Computed values

HSE06 ΔSCF on r2SCAN+rVV10 geometries run on (101) facet of SiO2 in the α-cristobalite phase capped with 4.9 F per nm², C atom (bonded to 3 H and N; one of 8 alike) of intact adsorbed Zr(NMe2)4, surface coverage 0.61 nm⁻² (remark: its lab check passed, but had no case like this; at best metastable, as a reacted form is lower) finished: C 1s BE (vs. E_vac of the adsorbate-free surface, one-point calibration to experiment) = 291.43 eV